formula  space group  system  theory  remark  principal fluorine-19 hyperfine coupling closest to zero [MHz]  intermediate-magnitude principal value of the ¹⁹F hyperfine tensor [MHz]  largest-magnitude principal value of the ¹⁹F hyperfine tensor [MHz]  core-polarization contribution to the isotropic ¹⁹F hyperfine constant [MHz]
monoclinic HfO2  P21/c  F on O's site next to S on O's site, charge 0, spin 1/2, on the O site with 3 Hf at a mean 2.08 Å and the O site with 3 Hf at a mean 2.08 Å, about C1 symmetry, nucleus: F with 3 Hf at 2.14 to 2.30 Å, part of the defect, 2.3 Å from the atom with the most spin  HSE06  this charge is never the stable one; in a test radical the isotropic part was over 25% off the all-electron value  49.0  53.2  98.9  -5.56
ordered Hf0.5Zr0.5O2  Pc  defect pair of O-site C and O-site F, polar orthorhombic phase, Hf and Zr in alternate (001) planes, charge -2, spin 1/2, on the O site with 1 Hf and 2 Zr at a mean 2.11 Å and the O site with 2 Hf and 2 Zr at a mean 2.19 Å, about C1 symmetry, nucleus: F with 2 Zr at 2.14 to 2.37 Å and 1 Hf at 2.27 Å, part of the defect, 2.14 Å from the atom with the most spin  HSE06  in a test radical the isotropic part was over 25% off the all-electron value  -12.6  -13.9  16.5  -2.77